DFT results

Crystal  System  Functional  Bond length from Al to the ligand's carbonyl O [Å]  Shortest Al–OH2 bond length [angstrom]  Length of the longest aluminum–water bond [angstrom]
[Al(CH4N2O)(H2O)5]³⁺ in aqueous solution  octahedral, singlet, ligand bound by 1 carbonyl O; ligand, in any protonation state: urea  B3LYP-D4/C-PCM with no outer waters  1.824  1.907  1.933